Formula; Space group; Method; Hole mass (harmonic mean over directions) [m_e]
Sn₂S₃Se; P3m1; PBE+D3(BJ); 0.558